Computed values

DFT (r2SCAN) predicts that cubic MgNiZnZr (No. 216) has a reflectance (450 nm) of 50 %, a reflectance (550 nm) of 45 %, a reflectance (633 nm) of 44 % and a reflectance (650 nm) of 45 %.

DFT (r2SCAN) gives SrCu3Ag2 (P6/mmm) a volume of 18.1 Å³/atom.

DFT (r2SCAN) predicts that orthorhombic CoNi$_{2}$Sc$_{2}$ (No. 71) has a magnetic moment of 0.00 μB/atom.

DFT (r2SCAN) predicts that Ag2ZnF5 (Cc) has a magnetic moment of 0.12 μB/atom.

r²SCAN+rVV10 gives orthorhombic CsCuSe$_{4}$ (No. 19) an electron mass (along a) of 0.28 m_e and an electron mass (along b) of 41 m_e.

DFT (r2SCAN) gives Ti4Fe (I4/m) a site moments (Ti) of 0.29 μB and a site moments (Fe) of -1.13 μB.

DFT (r2SCAN) gives tetragonal Co$_{4}$Ge$_{2}$ScSn$_{4}$ (No. 121) a log moment slope with log volume of 3.91 and a hydrostatic bulk modulus of 125 GPa.

r²SCAN+rVV10 predicts that monoclinic GeLa$_{4}$SeTe$_{2}$ (No. 10) has an electrons per atom (filled shells, Ge 4p) of 3.0, a band centre from the Fermi level (filled shells, Ge 4p) of -1.53 eV, an electrons per atom (filled shells, Te 5s) of 1.6, a band centre from the Fermi level (filled shells, Te 5s) of -11.93 eV, an electrons per atom (filled shells, Te 5p) of 4.4 and a band centre from the Fermi level (filled shells, Te 5p) of -3.64 eV.

r²SCAN+SOC gives SrLaAl3O7 (Cmm2) a r2SCAN gap with the coupling of 5.09 eV.

DFT (r2SCAN) gives monoclinic ordered PdSn$_{0.25}$Si$_{0.75}$ (No. 6) a permittivity at 633 nm (ε1) of 3.3 and a permittivity at 633 nm (ε2) of 21.

r²SCAN+U gives NiNb2O6 (P-1) a nearest neighbours (Nb–O) of 1.75 Å and a nearest neighbours (Ni–O) of 1.96 Å.

r²SCAN+rVV10 gives orthorhombic BaBiPtSb (No. 63) a unscreened plasma energy of free electrons of 3.67 eV, a least unscreened plasma energy over polarisations of 2.22 eV, a lowest plasmon of 11.06 eV, a sunlight absorbed by an opaque piece of 47 %, a daylight through a 10 nm film of 30 % and a width of hyperbolic range of 0.19 eV.

r²SCAN+rVV10 shifted to the HSE06 gap gives monoclinic Bi$_{2}$Na$_{3}$NpSe$_{6}$ (No. 12) a calculated onset above band gap of 0.41 eV, an onset of direct absorption at 10 per μm of 3.63 eV, a direct absorption at 589 nm of 0.00 per μm and an efficiency of an ideal solar cell 0.5 μm thick by direct absorption of 10.0 %.

DFT (r2SCAN) gives tetragonal BaIn$_{3}$Y$_{2}$ (No. 123) a field gradient Vzz (Ba) of -8.76 ×10²¹ V/m², a field gradient's asymmetry (Ba) of 0.00, a quadrupole coupling size (Ba) of 50.0 MHz, a highest NQR line (Ba) of 25.0 MHz, a field gradient Vzz (Y) of 2.31 ×10²¹ V/m² and a field gradient's asymmetry (Y) of 0.00.

DFT (r2SCAN) gives orthorhombic B$_{4}$HoW (No. 55) an electron density of states mass of 1.7 m_e, an effective density of conduction states at 300 K of 5.4e+19 per cm³, a distance to the next conduction band of 0.06 eV, a hole mass of 0.36 m_e, a hole density of states mass of 1.1 m_e and an effective density of valence states at 300 K of 2.9e+19 per cm³.

r²SCAN+rVV10 predicts that triclinic Cl$_{3}$F$_{2}$Rb$_{2}$Sb (No. 2) has a formation energy of -2.22 eV/atom.

DFT (r2SCAN) predicts that tetragonal Ba$_{2}$Ga$_{3}$PdSn$_{4}$ (No. 115) has a plasma frequency of 3.81 eV, a rms Fermi velocity of 5.87 ×10⁵ m/s, a resistivity times mean free path of 24.8 ×10⁻¹⁶ Ω m², a lowest plasma frequency of 1.43 eV, a highest plasma frequency of 4.55 eV and a resistivity times mean free path along best axis of 18.1 ×10⁻¹⁶ Ω m².

r²SCAN shifted to the HSE06 gap predicts that Li8SbS6 (R-3) has a refractive index at 589 nm (across c) of 2.55 and a refractive index at 589 nm (along c) of 2.51.

DFT (r2SCAN) gives tetragonal Ge$_{3}$La$_{2}$Pt$_{4}$Ti (No. 115) a formation energy of -1.04 eV/atom.

DFT (r2SCAN) gives orthorhombic BaNiS$_{3}$Sc (No. 63) a field gradient Vzz (Ba) of -4.79 ×10²¹ V/m², a field gradient's asymmetry (Ba) of 0.85, a quadrupole coupling size (Ba) of 27.4 MHz, a highest NQR line (Ba) of 15.2 MHz, a field gradient Vzz (Ni) of 9.82 ×10²¹ V/m² and a field gradient's asymmetry (Ni) of 0.34.

DFT (r2SCAN) predicts that La2Co2Rh3B4 (Fmmm) has a mean Bader basin volume (La) of 19.1 Å³, a mean Bader basin volume (Co) of 11.6 Å³, a mean Bader basin volume (Rh) of 16.0 Å³ and a mean Bader basin volume (B) of 9.2 Å³.

r²SCAN+U predicts that orthorhombic ClCuO$_{2}$Pb (No. 63) has a field gradient Vzz (Pb) of -0.96 ×10²¹ V/m², a field gradient's asymmetry (Pb) of 0.94, a field gradient Vzz (Cu) of -12.5 ×10²¹ V/m², a field gradient's asymmetry (Cu) of 0.09, a quadrupole coupling size (Cu) of 66.5 MHz and a highest NQR line (Cu) of 33.3 MHz.

DFT (r2SCAN) gives trigonal Cu$_{2}$Se$_{2}$Sr (No. 164) a volume of 21.0 Å³/atom.

DFT (r2SCAN) predicts that CaPdCuGa (R3m) has an interband ε2 (0.5 eV) of 25, an interband ε2 (0.75 eV) of 8.2, an interband ε2 (1 eV) of 5.7, an interband ε2 (1.25 eV) of 11, an interband ε2 (1.5 eV) of 5.3 and an interband ε2 (2 eV) of 2.9.